{"formula": "CrAl12(001) surface", "sg": "Im-3", "case": "3.7 Å thick film", "xc": "DFT-HSE06", "remark": "doubtful", "magnetic moment [μB/atom]": 0.39}
{"formula": "BaCaZn(110) surface", "sg": "I4mm", "case": "13.6 Å thick film", "xc": "r²SCAN+SOC", "near-Fermi-level density of states (DOS, window half-width ≈ 0.2 eV) [states/eV per atom]": 0.927}
{"formula": "ordered Hf0.5Zr2.5Ru2(110) surface", "sg": "P4/mmm", "case": "6.9 Å thick film", "xc": "TASK", "WF [eV]": 3.82}
{"formula": "perovskite YGaO3", "sg": "Pnma", "case": "Sc substituting for Y, 1 in 8", "xc": "DFT (LDA)", "remark": "doubtful: it includes the strain energy of another functional's geometry", "substitutional energy [eV]": 0.69}
{"formula": "Ti2TaCo3(101) surface", "sg": "P4/mmm", "case": "11.0 Å thick film", "xc": "r²SCAN+rVV10", "surface energy γ [J/m2]": 2.31}
{"formula": "MgAu2Bi", "sg": "P4/mmm", "xc": "PET-OMat-S (machine-learned potential)", "remark": "without LO-TO splitting", "highest optical phonon frequency at Γ [cm^-1]": 214}
{"formula": "ScZrRuIr(110) surface", "sg": "F-43m", "case": "11.4 Å thick film", "xc": "r²SCAN+SOC", "surface energy γ [J/m2]": 2.21}
{"formula": "Ba2Ti3Se8", "sg": "C2/m", "xc": "DFT-r2SCAN", "shortest interatomic distance [angstrom]": 2.501}